Calculated properties

- amorphous In-Ga-Zn-O (In:Ga:Zn = 10:1:1), O atom (bonded to 4 In; 3.17 Å from the defect) at an O vacancy (charge +2; the missing O was bonded to 3 In; nearest metals In at 2.1 Å, In at 2.3 Å, In at 2.5 Å, In at 2.9 Å and In at 3.4 Å): HSE06 on r²SCAN geometries (remark: such values missed their lab check; a learned potential made the glass) ¹⁷O quadrupole coupling C_Q (eQV_zz/h) 3.79 MHz
- hydroxyl-terminated beta-Ga2O3(010) with 5.8 terminal and 5.8 bridged OH per nm², band of the antisymmetric Ga-O stretch of OH bonded to two Ga (mixed with the skeletal bend at OH bonded to two Ga; Ga-O stretch of OH bonded to Ga; 8 modes per cell), supercell cross-section 1.4 nm²: DFT-PBEsol (remark: such values missed their lab check in r2SCAN+rVV10; less sure, as it couples to atoms that were held) harmonic band position averaged over modes with intensities as weights 574 cm^-1